Y3ScO6 (R-3) was studied in DFT-r2SCAN, where its volumetric mass density equals 4.80 g/cm^3, its decomposition energy (negative if stable) equals -5 meV/atom and its cohesive energy of the solid equals 7.22 eV per atom. rhombohedral Ba2 Cd2 Pd11 Ra2 (R-3m, #166) was studied in DFT-r2SCAN, where its theoretical band-gap energy equals 0.00 eV. Within DFT-r2SCAN, a (110)-oriented surface of cubic Li2 Mg1 Pb1 (Fm-3m, #225) is found to have a work function φ of 3.61 eV. CaRu3B2 (P6/mmm) was studied in DFT-r2SCAN, where its volume equals 13.2 A^3/atom. Within DFT-r2SCAN, MnCo5Ge2 (P4/mmm) is found to have a maximum local moment m_max of 3.34 μ_B, a saturation magnetization of 1.31 T, an absolute spin polarisation at the Fermi level of 39 % and an energy gain of the FM state over the most stable alternative spin configuration of 170 meV per magnetic atom. trigonal Ga2 In1 Ni2 (P-3m1, #164) was studied in DFT-r2SCAN, where its volume equals 14.9 A^3/atom. Within r2SCAN+rVV10, a (110)-oriented surface of cubic Ac3 Ba2 In8 La3 (Pm-3m, #221) is found to have a surface energy σ of 0.78 J/m^2. The hydrogen interstitial in orthorhombic Al2 Ni3 Si1 (Cmcm, #63) was studied in DFT-r2SCAN, where its binding energy of a single interstitial H atom equals -0.98 eV, its relaxation volume of one H interstitial equals 3.5 Å3 and its difference in total cell magnetic moment (with minus without one interstitial H atom) equals 0.00 μ_B.